Simulation summary

| Formula | Space group | System | Functional | Remark | Result |
|---|---|---|---|---|---|
| MgCd2Hg2Te5 | R3m | (11-20) surface, 9.2 Å film | DFT-PBEsol | - | valence band maximum below the vacuum level 5.21 eV |
| ordered Hf₀.₅Ti₀.₅Se₁.₇₅Te₀.₂₅ | - | neutral selenium vacancy defect (site 3 of 7) in a sheet, supercell size: 36 atoms | DFT-HSE06 | - | density of electronic states g(E) within roughly 0.4 eV on either side of the Fermi level 0.235 states/eV per atom |
| orthorhombic RhCo₂Ir₆ | Immm | - | DFT-PBEsol | - | DOS spin polarization near EF -1.22 % |
| rhombohedral KAlC₂O₆ | R3̄ | - | DFT-HSE06 | - | unit-cell parameter a 4.702 Å; lattice parameter c 18.06 Å |
| hexagonal Zr₃In | P6₃/mmc | neutral indium-on-zirconium antisite defect (site 2 of 2), supercell size: 32 atoms | r2SCAN+D3(BJ)-ATM | doubtful: the average over energy may be far from the value at the Fermi level itself, and can even change the other way | density of electronic states g(E) within roughly 0.4 eV on either side of the Fermi level 0.897 states/eV per atom |
| trigonal Fe₂Co₂PtNi | P3̄m1 | - | EAM (force field) | - | C44 57.74 GPa; VRH Poisson's ratio 0.358; aggregate compressional wave velocity VP 5.101 km s⁻¹; speed of sound (shear waves, polycrystal) 2.400 km s⁻¹; θD from elastic constants 357.0 K |
| orthorhombic CuBiSe₂ | Pnma | substitutional tellurium impurity at the selenium site (4-fold site), 1-in-16 replacement | DFT (LDA) | doubtful: it includes the strain energy of another functional's geometry | substitution energy 0.34 eV |
| cubic NbRh₃ | Pm3̄m | substitutional tantalum impurity at the rhodium site, with 16.7% tantalum | DFT (LDA) | - | density of electronic states g(E) within roughly 0.4 eV on either side of the Fermi level 0.638 states/eV per atom |
| cubic CaCu₃Ge₄O₁₂ | Im3̄ | - | DFT-PBEsol | - | VRH Poisson's ratio 0.257; aggregate compressional wave velocity VP 7.850 km s⁻¹; speed of sound (shear waves, polycrystal) 4.489 km s⁻¹; θD from elastic constants 702.1 K |
| (0 1 0) monoclinic Mg₃SeTe₂ surface | Cc | 13.3 Å slab | HSEsol | - | valence band maximum below the vacuum level 6.34 eV |
| BaMnP2S8 | P-3 | (11-20) surface, 8.7 Å film | DFT-PBEsol | - | theoretical bandgap energy 0.19 eV |
| TaGa₂Al | - | (100) surface slab, ~11 Å slab cut parallel to {110} of the tetragonal parent structure, with Sn occupying the outermost Al sites | HISS | - | work function 4.71 eV |